Computed values

GaAl₇N₈ (#8), Ni_Ga, atomically ordered alloy; r2SCAN with HSE06 band edges (remark: this method missed its lab check); lowest thermodynamically stable charge state: -2 e
free-standing HfO₂ slab (parent phase: monoclinic P21/c, orientation: (111), cation layers: 5), O → NH substitution, 4 per 49 Å² on each side; r2SCAN+rVV10 (remark: not checked against measurements); cation-plane spacing d(1–2), numbered from the outermost plane, mean of top and bottom: 2.771 angstrom; cation-plane spacing d(2–3), numbered from the outermost plane, mean of top and bottom: 2.811 angstrom
isolated Mo adatom on W(110) under 3% biaxial tensile strain; transition-state theory on r2SCAN+rVV10 (remark: not checked against measurements); single-path hopping rate in the most favorable direction at 25 °C: 0.0075 s⁻¹; single-path hopping rate in the most favorable direction at 100 °C: 5.9 s⁻¹; single-path hopping rate in the most favorable direction at 250 °C: 12000 s⁻¹; single-path hopping rate in the most favorable direction at 400 °C: 790000 s⁻¹
GaF₃(011̄2) surface with one added formula unit of GaF₃, reaction Ga* + 3 F* + 3 CH4(g) → Ga(CH3)3(g) + 3 HF(g) at the added Ga atom (originally bonded to 6 F), simulation cell with a 2.01 nm² cross-section parallel to the surface; HSE06-D3(BJ)//r2SCAN+rVV10 (remark: r2SCAN+rVV10 missed its lab check on which materials etch); net reaction energy per atom removed: 5.18 eV
AlCl₃ on clean AlN(101̄0), coverage 1.08 per nm², reacted: split into AlCl2 (on Al and N) and Cl (on Al), 1 Al-Cl bond opened; r2SCAN+rVV10 (remark: not checked against measurements; counts from the monomer, though the vapour can be largely dimers; other products may be lower); reactive adsorption energy relative to the gas-phase molecule (negative = exothermic): -4.37 eV
the reaction AlH3Cl* → AlH2Cl* + H* on Al/Ir-terminated IrAl(110); RPBE//rev-vdW-DF2 (remark: a bond is so stretched that an adsorbate may be little more than its pieces; the barrier may be too low, as DFT didn't follow the whole path); energy barrier for the surface reaction from the adsorbed initial state: 0.12 eV
reaction Mo(CH2CHCH2)(Cp)* → Mo(CH2CHCH2)* + (Cp)* on Mo(110); rev-vdW-DF2 (remark: close to its periodic image, so may depend on the cell's size; DFT didn't follow the whole path); length of the breaking Mo-C bond in the transition state: 3.03 angstrom; imaginary frequency of the transition state (magnitude, rigid slab): 152 cm-1; net charge on the adsorbate at the saddle point (Bader partitioning): -1.88 e; change in forward activation energy on including zero-point energy: -0.08 eV
SiO₂ (silicon(IV) oxide) (#152), low-quartz structure, shear plane (011̄1), shear direction [21̄1̄0], all other stresses zero; HSE06 on r2SCAN geometries (remark: the indices depend on the axes' setting, which may be turned 180° about c from the usual one; on a coarse k-mesh that may miss the band edges); E_g at σ_max(r2SCAN): 7.00 eV